Computed values

Compound, Space group, Functional, Density of states within about 0.2 eV of the Fermi energy [states/eV per atom], Average Fermi velocity [10⁵ m/s], Drude plasma energy ħω_p averaged over directions [eV], ⟨ρλ⟩ (orientational average) [10⁻¹⁶ Ω m²]
AuCdCuZn, #216, DFT-r2SCAN, 0.238, 14.30, 9.105, 8.547